Calculated properties

*CO2 → *CO + *O on Ru(0001) predosed with oxygen to 9.8 atoms nm⁻², A = 1.02 nm² by rev-vdW-DF2 (remark: not checked against measurements) => reaction energy (each species adsorbed separately) -0.46 eV
the reaction Al(CH3)2F* → Al(CH3)F* + CH3* on Mo(111) by rev-vdW-DF2 (remark: this method puts whole depositions too far uphill) => reaction energy (each species adsorbed separately) 0.13 eV